Computed values

We ran DFT (PBEsol) on substitutional La on the Ti site in the TiN(001)/m-HfO2(010)/TiN(001) MIM stack, O-rich by 7.5 per nm² (at interface 1, in the electrode monolayer next to the oxide, with 5 N–defect and 1 O–defect bonds, 9.4×10¹³ cm⁻²) (remark: one site in one model) and found that its Q_Bader(La) is 1.89 e.